Si–N bond rupture upon HF attack on the silicon nitride model compound SiF<sub>3</sub>-NHSi(NH<sub>2</sub>)<sub>3</sub> in aqueous media, 3 additional explicit water molecules, 1 M etchant, associative pathway, not the lowest path found by r2SCAN-D4/SMD//B3LYP-D4 (remark: this method missed its lab check; ωB97M-V's Si-N barriers are far below those from measured etch rates) → Gibbs free energy barrier at 25 °C (largest rise from the reactants or any preceding minimum) 46.3 kJ/mol